Computed values

1. AsCoMn (Pnma, orthorhombic): r2SCAN meta-GGA EFG Vzz (Mn) -2.50 ×10²¹ V/m², Mn quadrupolar asymmetry parameter ηQ 0.04, unsigned quadrupole coupling constant (QCC) of Mn 20.0 MHz, Mn NQR frequency ν_NQR (highest line) 5.99 MHz, EFG Vzz (Co) 1.40 ×10²¹ V/m², Co quadrupolar asymmetry parameter ηQ 0.74
2. Ag3Ba2GeIn4 (P-4m2, tetragonal): r2SCAN meta-GGA EFG Vzz (Ba) -3.80 ×10²¹ V/m², Ba quadrupolar asymmetry parameter ηQ 0.62, unsigned quadrupole coupling constant (QCC) of Ba 21.7 MHz, Ba NQR frequency ν_NQR (highest line) 11.5 MHz, EFG Vzz (Ge) -7.97 ×10²¹ V/m², Ge quadrupolar asymmetry parameter ηQ 0.00
3. Bi2Se2S (Pnma): r2SCAN+rVV10 EFG Vzz (S) -7.55 ×10²¹ V/m², S quadrupolar asymmetry parameter ηQ 0.43, unsigned quadrupole coupling constant (QCC) of S 12.7 MHz, S NQR frequency ν_NQR (highest line) 6.53 MHz
4. CsO4SiY (P21/m, monoclinic): r2SCAN meta-GGA EFG Vzz (Cs) 10.1 ×10²¹ V/m², Cs quadrupolar asymmetry parameter ηQ 0.90, unsigned quadrupole coupling constant (QCC) of Cs 0.839 MHz, Cs NQR frequency ν_NQR (highest line) 0.164 MHz, EFG Vzz (Y) 7.01 ×10²¹ V/m², Y quadrupolar asymmetry parameter ηQ 0.57
5. Nb2NiRh3 (Cmmm, orthorhombic): r2SCAN meta-GGA EFG Vzz (Nb) -1.07 ×10²¹ V/m², Nb quadrupolar asymmetry parameter ηQ 0.44, unsigned quadrupole coupling constant (QCC) of Nb 8.28 MHz, Nb NQR frequency ν_NQR (highest line) 1.36 MHz, EFG Vzz (Ni) -2.14 ×10²¹ V/m², Ni quadrupolar asymmetry parameter ηQ 0.43
6. HfNi2Ta3 (Fmm2, orthorhombic): r2SCAN meta-GGA EFG Vzz (Hf) -13.1 ×10²¹ V/m², Hf quadrupolar asymmetry parameter ηQ 0.96, unsigned quadrupole coupling constant (QCC) of Hf 1070 MHz, Hf NQR frequency ν_NQR (highest line) 207 MHz, EFG Vzz (Ni) 2.84 ×10²¹ V/m², Ni quadrupolar asymmetry parameter ηQ 0.44
7. GaAlVF6 (P312): r2SCAN+U EFG Vzz (Ga) -1.11 ×10²¹ V/m², Ga quadrupolar asymmetry parameter ηQ 0.00, unsigned quadrupole coupling constant (QCC) of Ga 4.58 MHz, Ga NQR frequency ν_NQR (highest line) 2.29 MHz, EFG Vzz (Al) 0.34 ×10²¹ V/m², Al quadrupolar asymmetry parameter ηQ 0.00
8. InNa4O8Tl3 (R-3m, rhombohedral): r2SCAN meta-GGA EFG Vzz (Tl) 8.78 ×10²¹ V/m², Tl quadrupolar asymmetry parameter ηQ 0.33, EFG Vzz (In) 3.19 ×10²¹ V/m², In quadrupolar asymmetry parameter ηQ 0.00, unsigned quadrupole coupling constant (QCC) of In 59.5 MHz, In NQR frequency ν_NQR (highest line) 9.92 MHz
9. Ba4Ge5Si2 (P2/m, monoclinic): r2SCAN meta-GGA EFG Vzz (Si) 0.93 ×10²¹ V/m², Si quadrupolar asymmetry parameter ηQ 0.97
10. Ti6RhGa5 (Immm): r2SCAN meta-GGA EFG Vzz (Rh) -8.27 ×10²¹ V/m², Rh quadrupolar asymmetry parameter ηQ 0.65
11. CsKCd2As2 (P4mm): r2SCAN+rVV10 EFG Vzz (Cs) -2.77 ×10²¹ V/m², Cs quadrupolar asymmetry parameter ηQ 0.00, unsigned quadrupole coupling constant (QCC) of Cs 0.230 MHz, Cs NQR frequency ν_NQR (highest line) 0.049 MHz, EFG Vzz (K) 1.75 ×10²¹ V/m², K quadrupolar asymmetry parameter ηQ 0.00
12. BaCuSb3 (Cmcm, orthorhombic): r2SCAN+rVV10 EFG Vzz (Ba) -5.70 ×10²¹ V/m², Ba quadrupolar asymmetry parameter ηQ 0.24, unsigned quadrupole coupling constant (QCC) of Ba 32.5 MHz, Ba NQR frequency ν_NQR (highest line) 16.4 MHz, EFG Vzz (Cu) -1.54 ×10²¹ V/m², Cu quadrupolar asymmetry parameter ηQ 0.25
13. AlB2-type gadolinium disilicide: r2SCAN meta-GGA EFG Vzz (Gd) -3.35 ×10²¹ V/m², Gd quadrupolar asymmetry parameter ηQ 0.00, unsigned quadrupole coupling constant (QCC) of Gd 103 MHz, Gd NQR frequency ν_NQR (highest line) 51.5 MHz, EFG Vzz (Si) -2.19 ×10²¹ V/m², Si quadrupolar asymmetry parameter ηQ 0.00
14. P2SeY4 (R-3m, rhombohedral): r2SCAN+rVV10 EFG Vzz (P) 0.66 ×10²¹ V/m², P quadrupolar asymmetry parameter ηQ 0.00, EFG Vzz (Se) 0.60 ×10²¹ V/m², Se quadrupolar asymmetry parameter ηQ 0.00
15. ErO2SeTm (P21/m, monoclinic): r2SCAN meta-GGA EFG Vzz (Se) 5.27 ×10²¹ V/m², Se quadrupolar asymmetry parameter ηQ 0.99
16. Sr2TmReO6 (Fm-3m): r2SCAN meta-GGA EFG Vzz (Sr) 0.00 ×10²¹ V/m², EFG Vzz (Tm) 0.00 ×10²¹ V/m², EFG Vzz (Re) 0.00 ×10²¹ V/m², EFG Vzz (O) 1.37 ×10²¹ V/m², O quadrupolar asymmetry parameter ηQ 0.00, unsigned quadrupole coupling constant (QCC) of O 0.849 MHz
17. I6SbTlV (P312, trigonal): r2SCAN+U+rVV10 EFG Vzz (Tl) -2.29 ×10²¹ V/m², Tl quadrupolar asymmetry parameter ηQ 0.01, EFG Vzz (V) 0.128 ×10²¹ V/m², V quadrupolar asymmetry parameter ηQ 0.00, unsigned quadrupole coupling constant (QCC) of V 0.161 MHz, V NQR frequency ν_NQR (highest line) 0.035 MHz
18. B2O12Rb3Ta3 (P-62m, hexagonal): r2SCAN meta-GGA EFG Vzz (Rb) 4.33 ×10²¹ V/m², Rb quadrupolar asymmetry parameter ηQ 0.76, unsigned quadrupole coupling constant (QCC) of Rb 14.0 MHz, Rb NQR frequency ν_NQR (highest line) 7.63 MHz, EFG Vzz (Ta) -11.4 ×10²¹ V/m², Ta quadrupolar asymmetry parameter ηQ 0.17
19. CrMgNO (P4/mmm, tetragonal): r2SCAN meta-GGA EFG Vzz (Mg) 1.22 ×10²¹ V/m², Mg quadrupolar asymmetry parameter ηQ 0.00, unsigned quadrupole coupling constant (QCC) of Mg 5.85 MHz, Mg NQR frequency ν_NQR (highest line) 1.76 MHz, EFG Vzz (Cr) -14.5 ×10²¹ V/m², Cr quadrupolar asymmetry parameter ηQ 0.00
20. O7Ru2Tm2 (Fd-3m, cubic): r2SCAN meta-GGA EFG Vzz (Ru) -14.8 ×10²¹ V/m², Ru quadrupolar asymmetry parameter ηQ 0.05, unsigned quadrupole coupling constant (QCC) of Ru 164 MHz, Ru NQR frequency ν_NQR (highest line) 49.3 MHz
21. Na4EuGe2S6 (C2): r2SCAN meta-GGA EFG Vzz (Eu) -5.11 ×10²¹ V/m², Eu quadrupolar asymmetry parameter ηQ 0.04, unsigned quadrupole coupling constant (QCC) of Eu 112 MHz, Eu NQR frequency ν_NQR (highest line) 33.5 MHz, EFG Vzz (Ge) -6.01 ×10²¹ V/m², Ge quadrupolar asymmetry parameter ηQ 0.15
22. Cu2MnO5 (C2/m, monoclinic): r2SCAN+U EFG Vzz (Mn) -6.12 ×10²¹ V/m², Mn quadrupolar asymmetry parameter ηQ 0.23, unsigned quadrupole coupling constant (QCC) of Mn 48.9 MHz, Mn NQR frequency ν_NQR (highest line) 14.5 MHz
23. GeIn2MgN4 (I-42m, tetragonal): r2SCAN meta-GGA EFG Vzz (N) -3.18 ×10²¹ V/m², N quadrupolar asymmetry parameter ηQ 0.99, unsigned quadrupole coupling constant (QCC) of N 1.57 MHz, N NQR frequency ν_NQR (highest line) 1.57 MHz
24. AgPdRh2Sc4 (R-3m, rhombohedral): r2SCAN meta-GGA EFG Vzz (Rh) -0.54 ×10²¹ V/m², Rh quadrupolar asymmetry parameter ηQ 0.00, EFG Vzz (Pd) 0.67 ×10²¹ V/m², Pd quadrupolar asymmetry parameter ηQ 0.00, unsigned quadrupole coupling constant (QCC) of Pd 10.6 MHz, Pd NQR frequency ν_NQR (highest line) 3.19 MHz
25. Li4RuPdGa2 (P-4m2): r2SCAN meta-GGA EFG Vzz (Ga) -4.81 ×10²¹ V/m², Ga quadrupolar asymmetry parameter ηQ 0.87, unsigned quadrupole coupling constant (QCC) of Ga 19.9 MHz, Ga NQR frequency ν_NQR (highest line) 11.1 MHz
26. FrO3Sb (R-3, rhombohedral): r2SCAN+rVV10 EFG Vzz (Fr) -3.59 ×10²¹ V/m², Fr quadrupolar asymmetry parameter ηQ 0.00, EFG Vzz (Sb) 1.98 ×10²¹ V/m², Sb quadrupolar asymmetry parameter ηQ 0.00, unsigned quadrupole coupling constant (QCC) of Sb 26.0 MHz, Sb NQR frequency ν_NQR (highest line) 7.80 MHz
27. I8Na3SnTl3 (R-3m, rhombohedral): r2SCAN+rVV10 EFG Vzz (Na) 0.058 ×10²¹ V/m², Na quadrupolar asymmetry parameter ηQ 0.08, unsigned quadrupole coupling constant (QCC) of Na 0.147 MHz, Na NQR frequency ν_NQR (highest line) 0.073 MHz, EFG Vzz (Tl) -3.79 ×10²¹ V/m², Tl quadrupolar asymmetry parameter ηQ 0.25
28. Zr5Sn3N (P63/mcm): r2SCAN meta-GGA EFG Vzz (Sn) -15.9 ×10²¹ V/m², Sn quadrupolar asymmetry parameter ηQ 0.77, EFG Vzz (N) -1.05 ×10²¹ V/m², N quadrupolar asymmetry parameter ηQ 0.00, unsigned quadrupole coupling constant (QCC) of N 0.520 MHz, N NQR frequency ν_NQR (highest line) 0.390 MHz
29. BiMnS5Sr2 (Cmc21, orthorhombic): r2SCAN meta-GGA EFG Vzz (Bi) -28.9 ×10²¹ V/m², Bi quadrupolar asymmetry parameter ηQ 0.07, unsigned quadrupole coupling constant (QCC) of Bi 295 MHz, Bi NQR frequency ν_NQR (highest line) 49.2 MHz, EFG Vzz (Mn) 8.74 ×10²¹ V/m², Mn quadrupolar asymmetry parameter ηQ 0.56
30. S4Sc2Ti (C2/m, monoclinic): r2SCAN meta-GGA EFG Vzz (Sc) -0.66 ×10²¹ V/m², Sc quadrupolar asymmetry parameter ηQ 0.32, unsigned quadrupole coupling constant (QCC) of Sc 3.52 MHz, Sc NQR frequency ν_NQR (highest line) 0.746 MHz, EFG Vzz (Ti) -4.21 ×10²¹ V/m², Ti quadrupolar asymmetry parameter ηQ 0.50
31. As2CaRh4 (P42/mnm, tetragonal): r2SCAN meta-GGA EFG Vzz (Ca) -2.06 ×10²¹ V/m², Ca quadrupolar asymmetry parameter ηQ 0.95, unsigned quadrupole coupling constant (QCC) of Ca 2.03 MHz, Ca NQR frequency ν_NQR (highest line) 0.393 MHz, EFG Vzz (Rh) -5.67 ×10²¹ V/m², Rh quadrupolar asymmetry parameter ηQ 0.66
32. MnTaTe4 (P-3m1, trigonal): r2SCAN+rVV10 EFG Vzz (Mn) -0.96 ×10²¹ V/m², Mn quadrupolar asymmetry parameter ηQ 0.00, unsigned quadrupole coupling constant (QCC) of Mn 7.65 MHz, Mn NQR frequency ν_NQR (highest line) 2.29 MHz, EFG Vzz (Ta) -19.5 ×10²¹ V/m², Ta quadrupolar asymmetry parameter ηQ 0.00